Computed values

Formula	Symmetry	System	Theory	Remark	Result
orthorhombic LiIr3	#44	(011) top surface, current in that plane and perpendicular to [100], single crystal with fully diffuse surfaces	r2SCAN + a Boltzmann size-effect model	not checked against measurements; its bulk resistivity comes from a calculation that missed its lab check	square-wire resistivity at 295 K (5 nm wide) 43.7 μΩ cm; square-wire resistivity at 295 K (10 nm wide) 32.3 μΩ cm; square-wire resistivity at 295 K (20 nm wide) 26.7 μΩ cm
TaIr	Pmma	(011) top surface, current in that plane and perpendicular to [01-1], single crystal with fully diffuse surfaces	PBEsol + a Boltzmann size-effect model	not checked against measurements; its bulk resistivity comes from a calculation that missed its lab check; the lattice has imaginary phonons at 295 K in one or more functionals	square-wire resistivity at 295 K (5 nm wide) 66.0 μΩ cm; square-wire resistivity at 295 K (10 nm wide) 55.6 μΩ cm; square-wire resistivity at 295 K (20 nm wide) 50.2 μΩ cm
MoB	I41/amd	averaged over orientations, single crystal with fully diffuse surfaces	PBEsol + a Boltzmann size-effect model	not checked against measurements; its bulk resistivity comes from a calculation that missed its lab check	square-wire resistivity at 295 K (5 nm wide) 34.0 μΩ cm; square-wire resistivity at 295 K (10 nm wide) 23.3 μΩ cm; square-wire resistivity at 295 K (20 nm wide) 18.0 μΩ cm; square-wire resistivity at 295 K (50 nm wide) 15.0 μΩ cm
rhombohedral Ni2AuSn4	#166	(10-10) top surface, current in that plane and perpendicular to [-12-10], single crystal with fully diffuse surfaces	r2SCAN + a Boltzmann size-effect model	not checked against measurements; its bulk resistivity comes from a calculation that missed its lab check	square-wire resistivity at 295 K (5 nm wide) 95.3 μΩ cm; square-wire resistivity at 295 K (10 nm wide) 55.8 μΩ cm; square-wire resistivity at 295 K (20 nm wide) 36.2 μΩ cm
monoclinic Ni3Sn4	#12	(111) top surface, current in that plane and perpendicular to [1-10], single crystal with fully diffuse surfaces	r2SCAN + a Boltzmann size-effect model	not checked against measurements; its bulk resistivity comes from a calculation that missed its lab check	square-wire resistivity at 295 K (5 nm wide) 41.9 μΩ cm; square-wire resistivity at 295 K (10 nm wide) 26.6 μΩ cm; square-wire resistivity at 295 K (20 nm wide) 19.0 μΩ cm